HSE06 gives substitutional titanium on the silicon site in the vicinity of the polar-face 4H-SiC/SiO2 interface (within the 4H-SiC layer, 1.3 Å from its C-polar (000-1) face adjoining SiO2 at interface 2, site bonded to 4 C) (remark: one site in one model; this method missed its lab check) an isotropic C-13 HFC of the atom with the most spin, q = +1 of 26.9 MHz.